First-principles data

Compound  Symmetry  Theory  Volume [Å³/atom]
ordered ZrAl1.5Ga0.5  Fmmm  PBEsol  17
Fe2V2O7  C2/c  PBEsol  13
Pt3Cu2  R-3m  r2SCAN  14
Ir3Rh5  P4/mmm  vdW-DF-C09  14